First-principles data

Within LAK, a V_Se^{0} center in NiSe (nickel(II) selenide) [R3m] (calculated in a cell of 30 atoms) is found to have a density of electronic states g(E) within roughly 0.4 eV on either side of the Fermi level of 0.530 states/eV per atom. TiVC2 (10-10) [R-3m] (3.5 Å thin film) was studied in r²SCAN (remark: doubtful: it includes the strain energy of another functional's geometry), where its surface energy σ equals 3.03 J m⁻². A N_O center (site 2 of 8) in ordered Cd0.5Zn0.5O [P3m1] (4.17% N doping) was studied in r²SCAN, where its lattice parameter along the a axis equals 3.400 angstrom, its c equals 22.48 angstrom, its avg. dopant–NN distance (4 neighbors) equals 2.002 angstrom and its ΔV_atom/V_atom equals 0.048 %. A free-standing 2D crystal of MoSeTe [P-3m1] (2-layer slab) was studied in HSE06@PBE, where its ionization potential (IP) equals 5.54 eV. Within PBE+D3(BJ), a free-standing 2D crystal of InTe (indium monotelluride) [R3m] (3-layer slab) is found to have a harmonic average of the effective mass of holes over crystal directions of 0.883 mₑ. When MgO (Fm-3m) is measured, the electron affinity is 1 eV. Within GGA-PBEsol, the (110) face of MgO (magnesia) (10.5 Å thin film) is found to have a conduction band minimum below the vacuum level of 2.75 eV. Within GGA-PBEsol, β-zirconium monosilicide (010) (4.9 Å thin film) is found to have a density of electronic states g(E) within roughly 0.2 eV on either side of the Fermi level of 0.508 states/eV per atom. The (001) face of TiN (titanium mononitride) (18.9 Å thin film) was studied in GGA-PBEsol, where its surface energy σ equals 1.51 J m⁻². In the lab, OsSi (P213) shows a formation enthalpy of -65.2 kJ/mol, or -0.338 eV/atom (298 K). Within GGA-PBEsol, FeSi-type OsSi [P213] (remark: doubtful: it includes the strain energy of another functional's geometry) is found to have an enthalpy of formation of -0.40 eV atom⁻¹. Within GGA-PBE, NiCuAl2 [P4/mmm] is found to have an average volume per atom of 12.7 Å³/atom. Pt4NiSi5 [P3m1] was studied in GGA-PBE, where its density of electronic states g(E) within roughly 0.4 eV on either side of the Fermi level equals 0.387 states/eV per atom. Within MACE-MPA-0 (machine-learned potential), a Si_Al center (site 2 of 2) in GaAl2N3 [P3m1] (1/8 substitution) is found to have a substitutional energy of 1.11 eV. Within GGA-PBEsol, NiCu2Al (110) [F-43m] (10.1 Å thin film) is found to have an average distance from each atom to its closest neighbor of 2.430 angstrom, a separation of the film's two opposite outermost atomic planes of 8.247 angstrom and a shortest interatomic contact of 2.390 angstrom. Within GGA-PBEsol, Al4SiO8 [C2/m] is found to have a transverse wave speed c_T in a polycrystalline solid of 5.587 km s⁻¹ and a Debye temperature (elastic) of 870.3 K. Within PW91, a Sb_Sn center in ZrSnO4 [Cmmm] (1/4 substitution) is found to have a computed largest E_g near the Fermi energy of 1.734 eV and a computed E_LUMO − E_HOMO of 0.000 eV. Within PET-MAD-S 1.6+D3(BJ) (machine-learned potential), Pb3SnI8 [P2/m] is found to have a lowest ω_opt(Γ) (< 0 if imaginary) of 20.21 1/cm. ordered Sn0.5Si2.5N4 [Pm] was studied in GGA-PBEsol, where its m_e* equals 0.51 mₑ. In the lab, undoped ZnS (phase not stated) shows a band gap of 3.7 eV (0 K). Within PBE0, a Ga_Zn center (site 4 of 5) in 15R-zinc sulphide [R3m] (1/20 substitution) (remark: doubtful) is found to have a computed largest E_g near the Fermi energy of 2.444 eV, a net spin magnetic moment per cell of 0.500 μB and a largest atomic spin magnetic moment of 0.124 μB. P substituting for O in SrHfCO [R3m] (1 in 7) was studied in GGA-PBE, where its substitutional energy equals 4.97 eV. Within LDA, Ga5AlSbAs5 [P2] (remark: doubtful: the gap is so narrow that the bands may be inverted) is found to have a harmonic average of the effective mass of holes over crystal directions of 0.064 mₑ. A V_As^{0} center (next to 3 Al and 1 Ga) in GaAl3PAs3 [Pm] (32-atom simulation cell, with respect to the elemental phases) was studied in r²SCAN (remark: doubtful: it includes the strain energy of another functional's geometry), where its formation energy equals 4.24 eV. Within HSE, AlNbO4 (aluminium niobate) [Pbcn] is found to have a computed min. direct gap of 4.344 eV. Ti5Te4 (001) [I4/m] (5.6 Å thin film) was studied in GGA-PBE, where its surface energy σ equals 0.98 J m⁻². Within r²SCAN+D3(BJ), a V_Se^{0} center in TaWS3Se [P3m1] (24-atom simulation cell, with respect to the elemental phases) is found to have a formation energy of 3.36 eV.